Formula  Symmetry  System  Theory  Remark  ¹⁸¹Ta isotropic hyperfine constant a [MHz]
o-hafnium oxide  Pca2₁  Sr_Hf-Ta_Hf complex, charge 0, spin 1/2, about C1 symmetry, nucleus: Ta with 7 O at 1.85 to 2.27 Å, part of the defect, 3.71 Å from the atom with the most spin  HSE06  transition-metal guests' couplings missed their lab check; this charge is never the stable one; the PAW potential made test molecules' isotropic parts too large; the electron may be partly the host's own; the isotropic part lacks core polarization; in a test radical the isotropic part was over 25% off the all-electron value  -0.36
ordered Hf₀.₅Zr₀.₅O₂  Pc  Ta_Hf-V_O complex, polar orthorhombic phase, Hf and Zr in alternate (001) planes, charge 0, spin 1/2, on the O site with 2 Hf and 2 Zr at a mean 2.19 Å, about C1 symmetry, nucleus: Ta with 6 O at 2.03 to 2.18 Å, part of the defect and with the most spin  HSE06  transition-metal guests' couplings missed their lab check; much of the isotropic part may be the PAW potential's error; the PAW potential made test molecules' isotropic parts too large; the orbital term is left out, and may be large; the isotropic part lacks core polarization; in a test radical the isotropic part was over 25% off the all-electron value  -262